DFT results

PET-OMat-S (machine-learned potential) gives the (010) surface of Sc5GeS5 (space group C2/m) (7.8 Å film) a surface energy γ of 0.55 J/m².

hybrid DFT (HSE06) predicts that orthorhombic NiSeO4 (space group Cmcm) has a computed largest eigenvalue gap in the neighborhood of the Fermi level of 4.082 eV, a computed highest occupied to lowest unoccupied eigenvalue gap of 4.082 eV and a largest local magnetic moment (spin contribution) of 1.755 Bohr magnetons.

MACE-MPA-0 (machine-learned potential) predicts that a neutral S vacancy (V_S) (next to 1 Ag and 3 Ni) in rhombohedral Ni6AgS8 (space group R-3) (pure-element reservoirs, 30-atom supercell) has a formation energy of 0.86 eV.

hybrid DFT (HSE06) predicts that a neutral Ge-on-Ni antisite defect (Ge_Ni) (site 2 of 3) in tetragonal ordered YNi2Sn0.5Ge1.5 (space group P-4m2) (30-atom host supercell) has a density of electronic states g(E) within roughly 0.4 eV on either side of the Fermi level of 0.339 states/eV per atom.

MACE-MPA-0 (machine-learned potential) gives tetragonal ordered Mg0.5Cd0.25Zn0.25Se (space group I-42m) a Hill shear modulus of 18.07 GPa, a Young's modulus E in the Hill approximation of 47.93 GPa, an elastic modulus C11 of 60.90 GPa, an elastic modulus C12 of 39.61 GPa, an elastic modulus C13 of 39.00 GPa and an elastic modulus C33 of 57.94 GPa.

DFT (PBEsol) gives triclinic AgAuIn2Te8 (space group P-1) a density of electronic states g(E) within roughly 0.4 eV on either side of the Fermi level of 0.500 states/eV per atom, a Hill shear modulus of 19.49 GPa, a Young's modulus E in the Hill approximation of 51.56 GPa, a Poisson's ratio νH in the Hill approximation of 0.323, a polycrystalline longitudinal elastic wave velocity vl of 3.101 km s⁻¹ and an isotropic aggregate VS of 1.587 km s⁻¹.

MACE-MPA-0 (machine-learned potential) gives CdHgOSe (space group Pca21) (remark: without LO-TO splitting) a highest phonon wavenumber at q = 0 (without LO–TO splitting) of 408 cm-1.

MS-B86bl gives tetragonal Sr4SnP (1 0 1) (space group P4/mmm) (8.7 Å thick) (remark: doubtful: it includes the strain energy of another functional's geometry) a surface energy γ of 0.36 J/m².